First-principles data

Ti3InZn2 in P4/mmm; PBEsol; lowest optical-branch frequency at the BZ center (negative for an imaginary mode): 87.21 cm⁻¹; phonon-limited basal-plane resistivity at room temperature: 22.85 uOhm cm; 300 K lattice-scattering resistivity along c: 46.30 uOhm cm; electron-phonon coupling constant λ: 0.317; average distance an electron travels between collisions at room temperature: 4.534 nm
fluorite-type strontium dichloride, -2.4% strain along the [110] axis, no transverse cell relaxation; PBEsol+D3(BJ); elastic strain energy: 3.399 meV per atom; uniaxial stress (tension positive): -1.559 GPa
CoPtF6 in R-3, under 3 GPa pressure; vdW-DF-cx+U; total magnetic moment per atom: 0.37 Bohr magnetons per atom
BaCaZn in P4/mmm; PBEsol (remark: without LO-TO splitting); ω_max(Γ): 167 cm⁻¹